With RPBE//r2SCAN+rVV10, we obtain for the etch step *HfF + HF(g) → *HfF-F + H (on 1 O), where F is shared with Hf (HF splitting its H-F bond; once the site has reacted with 1 HF) on bare monoclinic HfO2(-111) (1.31 nm² cell) (remark: not checked against measurements; a higher saddle may lie on the way; the saddle covers only a later part of the step; the saddle covers only part of the step) an activation barrier in the reverse direction of 0.00 eV.